PBEsol+DMFT gives CoCu$_{2}$Al$_{4}$ (R$\bar{3}$m) a largest lasting moment of a d shell in the paramagnet of 0.381 μB and a largest instantaneous moment of a d shell of 1.411 μB.

LDA gives the ZrPd$_{2}$In(110) surface (P4/mmm) (7.2 Å film) (remark: doubtful: it includes the strain energy of another functional's geometry) a surface energy of 1.41 J/m².

r2SCAN+rVV10 gives TaNbSnTe$_{6}$ (Cm) a density of 7.336 g/cm³, a mean distance to the nearest neighbour of 2.818 Å, a lattice constant a of 17.82 Å, a lattice constant b of 3.755 Å, a lattice constant c of 8.130 Å and a β of the conventional cell of 105.4 °.

r2SCAN predicts that Zn substituting for Ni in hcp Ni (P63/mmc) (1 in 36) has a density of states within about 0.4 eV of the Fermi level of 1.384 states/eV per atom, a spin polarisation near the Fermi level of -76.71 % and a largest spin moment on one atom of 0.737 μB.